Simulation summary

Crystal & Space group & Functional & Result \\
\hline
rhombohedral CGaOSc & R-3m & MACE-MPA-0 (machine-learned potential) & isotropic shear modulus μ (Hill approximation) 82.94 GPa; Hill-averaged Young's modulus 215.1 GPa; stiffness matrix element C11 324.8 GPa; stiffness matrix element C12 126.7 GPa; stiffness matrix element C13 110.9 GPa; stiffness matrix element C33 252.5 GPa \\
orthorhombic manganese iron boride (MnFeB2) & Imm2 & MACE-MPA-0 (machine-learned potential) & isotropic shear modulus μ (Hill approximation) 94.36 GPa; Hill-averaged Young's modulus 240.6 GPa; Poisson's ratio ν_H in the Hill approximation 0.275; speed of sound (longitudinal, polycrystalline) 6.941 km s⁻¹; transverse sound velocity v_t of the polycrystalline aggregate 3.867 km s⁻¹; Debye temperature (elastic) 623.0 K \\